- Al2InGa2P3As2 [Cm]: PBE (remark: doubtful) harmonic mean of the directional hole effective masses 0.213 m0